Calculated properties

Crystal, System, Theory, Remark, Result
fluorinated β-Ga2O3(010) with 11.6 F/nm², "ligand transfer F* + AlCl(CH3)2 → CH3* + AlFCl(CH3), which hands CH3 to a top Ga atom (originally bonded to 3 F and 2 O; already with 2 CH3 in place of as many F; already 2.8 Å from its original site), 1.37 nm² surface cell", ωB97M-V//r2SCAN+rVV10, "not checked against measurements; the surface is metastable, as it has a lower form", adsorption energy before reaction (negative if bound) -2.01 eV
"chlorinated α-Al2O3(0001), with 5.1 terminal Cl and 5.1 bridging OH per nm²", "etch step *AlCl + HF(g) → *AlCl-F + H (on 1 O) (HF splitting its H-F bond), 1.37 nm² cell", HSE06-D3(BJ)//r2SCAN+rVV10, not checked against measurements, "adsorption energy before reaction (negative if bound) -0.43 eV; reaction energy (from the separated reactants to the product) -0.28 eV; energy of the same dissociation (from the separated reactants to its lowest product found, which may be bonded otherwise than in the equation) -0.56 eV"
β-Si3N4(0001) with NH2 and NH coverages of 6.0 and 6.0 nm⁻², "etch step (*N)2(*NH)Hf(NH2) + HF(g) → (*N)2(*NH)HfF + NH3(g) (HF replacing NH2; Hf in place of the reacting Si atom; the site also has a dative bond to *NH), 1.50 nm² surface cell", rev-vdW-DF2//r2SCAN+rVV10, not checked against measurements; a proton is already shared or passed in the adsorbed state, adsorption energy before reaction (negative if bound) -1.09 eV
In0.5Ga0.5As(110) (clean surface), "etch step NF3(g) → F (on 1 In) + NF2 (on 1 As) (NF3 breaking its N-F bond), 1.46 nm² surface cell", rev-vdW-DF2//r2SCAN+rVV10, not checked against measurements; the alloy is an ordered stand-in, adsorption energy before reaction (negative if bound) -0.15 eV; reaction energy (from the separated reactants to the product) -1.78 eV
"Ge(100)-(2×1) with mixed SH/H termination, one SH and one H on every dimer, all SH on a common side of the row", "etch step (*Ge)2(*GeH)Ge(SH) + HF(g) → (*Ge)(*GeH)GeF(SH) + *GeH (HF breaking the Ge-Ge back bond), Ge site with initial Ge–S 2.26 Å and Ge–Ge 2.45/2.46/2.50 Å, 1.28 nm² cell", r2SCAN+rVV10, not checked against measurements, "adsorption energy before reaction (negative if bound) -0.53 eV; reaction energy (from the separated reactants to the product) 0.37 eV; reaction energy (from the separated reactants to the product, at the best site found) 0.13 eV"
α-cristobalite SiO2(101) with 4.9 single silanols per nm², "reaction O-SbCl2* + H2S → O-SbCl(SH)* + HCl (co-reactant's ligand exchange; following O-H* + SbCl3 → O-SbCl2* + HCl; the grafted Sb is bonded to one O of the surface), 1.63 nm² cell", HSE06-D3(BJ)//r2SCAN+rVV10, not checked against measurements, "adsorption energy before reaction (negative if bound) -0.50 eV; reaction energy (from the separated reactants to the separated products) 0.28 eV; reaction energy (from the separated reactants to the separated products, at the best site found) 0.18 eV; reaction energy (from the separated reactants to the adsorbed products, before desorption) -0.02 eV; desorption energy of the gaseous product 0.30 eV"
"zinc blende ZnS(110), unpassivated", "etch step SOCl2(g) → Cl (on 1 Zn) + SOCl (on 1 S) (SOCl2 breaking its S-Cl bond), 1.22 nm² surface cell", r2SCAN+rVV10, not checked against measurements, adsorption energy before reaction (negative if bound) -0.74 eV; reaction energy (from the separated reactants to the product) -0.51 eV
GaF3(01-12) with one added GaF3 unit, "ligand transfer F* + SiCl4 → Cl* + SiFCl3, which hands Cl to the added Ga atom (originally bonded to 6 F), 2.01 nm² cell", r2SCAN+rVV10, not checked against measurements, "adsorption energy before reaction (negative if bound) -0.71 eV; reaction energy (from the separated reactants to the adsorbed products, before desorption) -0.29 eV; reaction energy (from the separated reactants to the separated products, in the surface's lowest form found) -0.85 eV"
(110) surface of silicon with every outermost atom terminated by a single fluorine atom, "etch step (*Si)(*SiF)2SiF + F2(g) → (*Si)(*SiF)SiF2 + *SiF2 (F2 breaking the Si-Si chain bond), 1.25 nm² surface cell", rev-vdW-DF2//r2SCAN+rVV10, not checked against measurements, adsorption energy before reaction (negative if bound) -0.10 eV
(110) face of rutile TiO2 without adsorbates, "etch step NF3(g) → 2 F (each on 1 Ti) + NF (on 1 O), with the surface's Ti-O parted (NF3 breaking its N-F bond), 1.15 nm² surface cell", RPBE//r2SCAN+rVV10, not checked against measurements; sensitive to the slab's thickness, adsorption energy before reaction (negative if bound) 0.27 eV; reaction energy (from the separated reactants to the product) -3.11 eV
amorphous HfOF2, "ligand transfer F* + SiHCl(CH3)2 → Cl* + SiHF(CH3)2, which hands Cl to a top Hf atom (originally bonded to 6 F), 1.39 nm² surface cell", ωB97M-V//r2SCAN+rVV10, not checked against measurements; one site of one small amorphous model, "adsorption energy before reaction (negative if bound) -1.02 eV; reaction energy (from the separated reactants to the separated products) -0.13 eV; reaction energy (from the separated reactants to the adsorbed products, before desorption) -0.86 eV; desorption energy of the gaseous product 0.73 eV"
TiN(111) where the next N layer is entirely NH, "reaction N-TiCl3* + N2H4 → N-TiCl2(NHNH2)* + HCl (co-reactant's ligand exchange; following N-H* + TiCl4 → N-TiCl3* + HCl; the grafted Ti is bonded to one N and two NH of the surface), 0.93 nm² surface cell", r2SCAN+rVV10, not checked against measurements, "adsorption energy before reaction (negative if bound) -1.01 eV; reaction energy (from the separated reactants to the separated products) 0.99 eV; reaction energy (from the separated reactants to the separated products, at the best site found) 0.53 eV; reaction energy (from the separated reactants to the adsorbed products, before desorption) 0.59 eV; desorption energy of the gaseous product 0.40 eV"